First-principles data

Task: estimate the HISS result for carbon on the oxygen site with added hydrogen near the interface of a-HfO2 on a-InGa3Zn2O8 (1.9 Å into the amorphous InGa3Zn2O8 from interface 1) (remark: one site in one model; one charge is only metastable; the glass itself may hold the carrier; the same calculation in HSE06 missed its lab check).
Answer: ε(+1/0) − E_VBM, a-InGa3Zn2O8 4.51 eV

Q: What does HSE06 give for interstitial-type In defect near the boundary of non-crystalline Al2O3 on non-crystalline InGa3Zn2O8 (2.8 Å into the amorphous InGa3Zn2O8 from interface 1, bonded to 6 O at charge +3, bonded to 1 Ga + 3 O at charge +1) (remark: one site in one model; the glass itself may hold the carrier; includes a wider rearrangement of the stack; not converged with the cell's size; this method missed its lab check)?
A: The ε(+3/+1) − E_VBM, a-InGa3Zn2O8 is 2.76 eV, the E_CBM(a-InGa3Zn2O8) − ε(+3/+1) is 0.10 eV, the ε(+3/+1) − E_VBM, a-Al2O3 is 2.51 eV and the E_CBM(a-Al2O3) − ε(+3/+1) is 2.92 eV.